Formula; Symmetry; System; Method; Remark; Specific surface energy [J m-2]
calcium metaplumbate (CaPbO3); Pnma; (100)-oriented surface, film 8.9 angstroms in thickness; HSE06; -; 1.02
Fe2NiAs (iron nickel arsenide); I-4; (110)-oriented surface, film 12.9 angstroms in thickness; optB88-vdW; doubtful: it includes the strain energy of another functional's geometry; 0.99
Ba2MgH6; Fm-3m; (111) surface, 18.4 Å film; r2SCAN; -; 0.32
La3RhNi2Sn3; P-62m; (10-10) surface, 6.4 Å film; HISS; doubtful: it includes the strain energy of another functional's geometry; 1.18
Pd4Au intermetallic; Immm; (001)-oriented surface, film 6.9 angstroms in thickness; HSE06; doubtful: it includes the strain energy of another functional's geometry; 1.58
CaRhSb2 (calcium rhodium antimonide); P4/nmm; (100)-oriented surface, film 10.8 angstroms in thickness; vdW-DF3-opt1; doubtful: it includes the strain energy of another functional's geometry; 0.88
SrLa2; I4/mmm; (110) surface, 5.3 Å film; r2SCAN; -; 0.60
La2CrGa6 intermetallic; Fm-3m; (110)-oriented surface, film 9.4 angstroms in thickness; r2SCAN; not the ground state; 1.12
barium metatantalate (BaTa2O6); P-31m; (11-20)-oriented surface, film 8.0 angstroms in thickness; BLYP; doubtful: it includes the strain energy of another functional's geometry; 0.72
TiTaNi2Si2 (titanium tantalum nickel silicide); Amm2; (010)-oriented surface, film 7.9 angstroms in thickness; r2SCAN; -; 2.14
WRu2Si; P4/mmm; (110) surface, 6.0 Å film; r2SCAN+SOC; -; 2.70
InAl3P3Sb; R3m; (11-20)-oriented surface, film 8.1 angstroms in thickness; PBEsol; -; 0.69
scheelite-type RbO4I; -; (100)-oriented surface, film 9.0 angstroms in thickness; TM; doubtful: it includes the strain energy of another functional's geometry; 0.33
La2ZnPtO6; R-3; (11-20) surface, 5.7 Å film; PBEsol; -; 1.24
Ti4AgZn intermetallic; P4/mmm; (110)-oriented surface, film 8.3 angstroms in thickness; SevenNet-l3i5 (machine-learned potential); -; 1.28
KCaSbI6; P312; (11-20)-oriented surface, film 3.9 angstroms in thickness; AM05; doubtful: it includes the strain energy of another functional's geometry; 0.13
Na2HgSnSe4; I-4; (100) surface, 13.5 Å film; r2SCAN; -; 0.22
Pd2Au3Sn2 intermetallic; C2/m; (100)-oriented surface, film 13.8 angstroms in thickness; HSE06; doubtful: it includes the strain energy of another functional's geometry; 0.94
Cs2KI3 (cesium potassium iodide); P-3m1; (11-20)-oriented surface, film 7.9 angstroms in thickness; PBEsol; -; 0.16
Zn2OS; I-42d; (110) surface, 3.5 Å film; rMS-RPBEl; doubtful: it includes the strain energy of another functional's geometry; 0.26
RhCo2Ni intermetallic; P3m1; (11-20)-oriented surface, film 7.7 angstroms in thickness; PBEsol; -; 2.71
CoCu2; P-6m2; (11-20) surface, 6.2 Å film; r2SCAN; -; 2.02
Ni2AuCuSn4; P-3m1; (10-10) surface, 10.5 Å film; r2SCAN+rVV10; doubtful: it includes the strain energy of another functional's geometry; 1.24
Zr2Zn3 intermetallic; Fdd2; (100)-oriented surface, film 6.9 angstroms in thickness; HSE12s; doubtful: it includes the strain energy of another functional's geometry; 1.69
Y3ScAg2 intermetallic; P4/mmm; (101)-oriented surface, film 13.6 angstroms in thickness; PET-OMat-S (machine-learned potential); -; 0.98
CrCo5Ga4 intermetallic; P4/mmm; (110)-oriented surface, film 8.0 angstroms in thickness; PET-OMat-S (machine-learned potential); -; 1.54
CaMnFeGe2; I-4m2; (100) surface, 3.9 Å film; LDA; doubtful: it includes the strain energy of another functional's geometry; 1.64
Zr3NbC2N2; P-6m2; (11-20)-oriented surface, film 7.9 angstroms in thickness; HISS; doubtful: it includes the strain energy of another functional's geometry; 3.17
InCu3Au4Sn4 intermetallic; C2/m; (100)-oriented surface, film 19.9 angstroms in thickness; HISS; doubtful: it includes the strain energy of another functional's geometry; 0.72
AsTe2; P-3m1; (11-20)-oriented surface, film 14.5 angstroms in thickness; PET-OMat-S (machine-learned potential); -; 0.22
TeSO4; Ima2; (100)-oriented surface, film 9.9 angstroms in thickness; r2SCAN; -; 0.46
HfRh2Al5; I4/mmm; (100) surface, 10.1 Å film; r2SCAN+SOC; doubtful: it includes the strain energy of another functional's geometry; 2.01